Simulation summary

| Compound | Symmetry | Case | Functional | Result | experiment |
|---|---|---|---|---|---|
| zinc-blende MnO | - | - | PBEsol+SOC | density of states N(E) averaged over approximately E_F ± 0.4 eV 0.334 states/eV per atom; maximum local spin moment 4.399 μ_B; maximum absolute local orbital moment 0.002 μ_B | MnO (Fm-3m): ordered moment 4.79 μB (for Mn) |
| Y3AgAl3Ge2 | P-62m | - | PET-MAD-S 1.6 (machine-learned potential) | bulk modulus B 78 GPa | - |
| orthorhombic In2SSe2 | Imm2, No. 44 | - | LDA | calculated minimum direct energy gap 0.595 eV | - |
| rhombohedral Li2MgZnN2 | R3m, No. 160 | applied [11-20]–[1-100] shear of +1.5% | r2SCAN+D4 | static k value 11.7 | - |